Computed values

With DFT (r2SCAN), we obtain for Ba2In2Sn (space group C2/m) a n(Sn 5s) per atom summed over filled states of 1.4, an occupied Sn 5s band centre relative to E$_F$ of -7.41 eV, a n(Sn 5p) per atom summed over filled states of 3.3 and an occupied Sn 5p band centre relative to E$_F$ of -2.09 eV.
Calculations on the scandium tin silicide Sc$_5$SnSi$_2$ (space group #140) with DFT (r2SCAN) yield a n(Si 3p) per atom summed over filled states of 3.3 and an occupied Si 3p band centre relative to E$_F$ of -2.67 eV.
With r²SCAN+rVV10, we obtain for Cs$_2$TaBr$_2$Cl$_4$ (space group #139) a n(Cs 5p) per atom summed over filled states of 6.0, a band center ε_5p − E$_{VBM}$ of occupied Cs states of -8.96 eV, a n(Ta 5d) per atom summed over filled states of 3.4, a n(Br 4p) per atom summed over filled states of 5.5, a band center ε_4p − E$_{VBM}$ of occupied Br states of -3.80 eV and a n(Cl 3p) per atom summed over filled states of 5.5.
Calculations on BaMg$_3$In$_2$ intermetallic (space group #12) with DFT (r2SCAN) yield a n(Ba 5p) per atom summed over filled states of 6.0, an occupied Ba 5p band centre relative to E$_F$ of -13.86 eV, a n(In 5s) per atom summed over filled states of 1.6, an occupied In 5s band centre relative to E$_F$ of -5.42 eV, a n(In 5p) per atom summed over filled states of 3.5 and an occupied In 5p band centre relative to E$_F$ of -1.59 eV.
With r²SCAN+rVV10, we obtain for Hg$_2$AsF$_3$ (space group #2) a n(Hg 5d) per atom summed over filled states of 10, a band center ε_5d − E$_{VBM}$ of occupied Hg states of -6.10 eV, a n(As 4s) per atom summed over filled states of 1.5, a band center ε_4s − E$_{VBM}$ of occupied As states of -9.45 eV, a n(As 4p) per atom summed over filled states of 1.4 and a band center ε_4p − E$_{VBM}$ of occupied As states of -6.94 eV.
Calculations on Au$_2$Zn$_3$Ga intermetallic (space group #26) with DFT (r2SCAN) yield a n(Ga 4p) per atom summed over filled states of 2.5 and an occupied Ga 4p band centre relative to E$_F$ of -4.12 eV.
With DFT (r2SCAN), we obtain for Ca$_2$CuAu$_3$Ga$_4$ intermetallic (space group #115) a n(Ga 4p) per atom summed over filled states of 2.6 and an occupied Ga 4p band centre relative to E$_F$ of -3.10 eV.
With r²SCAN+rVV10, we obtain for the cobalt chromium telluride CoCr$_3$Te$_8$ (space group #12) a n(Te 5p) per atom summed over filled states of 4.3 and an occupied Te 5p band centre relative to E$_F$ of -2.72 eV.
Calculations on YZrBi intermetallic (space group #139) with r²SCAN+rVV10 yield a n(Y 4d) per atom summed over filled states of 2.2, an occupied Y 4d band centre relative to E$_F$ of -1.77 eV, a n(Zr 4d) per atom summed over filled states of 3.2, an occupied Zr 4d band centre relative to E$_F$ of -1.42 eV, a n(Bi 6s) per atom summed over filled states of 1.5 and an occupied Bi 6s band centre relative to E$_F$ of -11.53 eV.
With DFT (r2SCAN), we obtain for RbHP$_2$O$_6$ (space group #15) a n(O 2p) per atom summed over filled states of 5.0 and a band center ε_2p − E$_{VBM}$ of occupied O states of -2.71 eV.
With DFT (r2SCAN), we obtain for Ta5Ru (space group P4/mmm) a n(Ta 5d) per atom summed over filled states of 4.0, an occupied Ta 5d band centre relative to E$_F$ of -2.10 eV, a n(Ru 4d) per atom summed over filled states of 7.3 and an occupied Ru 4d band centre relative to E$_F$ of -3.17 eV.
With DFT (r2SCAN), we obtain for the lanthanum nickel copper arsenide La$_2$Ni$_4$CuAs$_3$ (space group #115) a n(La 5d) per atom summed over filled states of 2.4, an occupied La 5d band centre relative to E$_F$ of -2.94 eV, a n(La 4f) per atom summed over filled states of 0.2, an occupied La 4f band centre relative to E$_F$ of -2.04 eV, a n(Ni 3d) per atom summed over filled states of 8.9 and an occupied Ni 3d band centre relative to E$_F$ of -1.87 eV.
With DFT (r2SCAN), we obtain for Mn$_5$Pd$_6$Ga intermetallic (space group #71) a n(Ga 4p) per atom summed over filled states of 2.6 and an occupied Ga 4p band centre relative to E$_F$ of -4.01 eV.
Calculations on the magnesium iridium gallium germanide Mg$_3$IrGa$_3$Ge$_2$ (space group #189) with DFT (r2SCAN) yield a n(Ge 4s) per atom summed over filled states of 1.5, an occupied Ge 4s band centre relative to E$_F$ of -8.48 eV, a n(Ge 4p) per atom summed over filled states of 3.5 and an occupied Ge 4p band centre relative to E$_F$ of -2.88 eV.
Calculations on Ti$_4$Fe$_2$Ga$_5$ intermetallic (space group #10) with DFT (r2SCAN) yield a n(Ga 4p) per atom summed over filled states of 2.3 and an occupied Ga 4p band centre relative to E$_F$ of -3.25 eV.
With DFT (r2SCAN), we obtain for Ba$_2$Pt$_3$SbO$_{12}$ (space group #166) a n(Ba 5p) per atom summed over filled states of 6.0, an occupied Ba 5p band centre relative to E$_F$ of -11.93 eV, a n(Pt 5d) per atom summed over filled states of 7.3, an occupied Pt 5d band centre relative to E$_F$ of -4.40 eV, a n(Sb 5s) per atom summed over filled states of 0.7 and an occupied Sb 5s band centre relative to E$_F$ of -8.39 eV.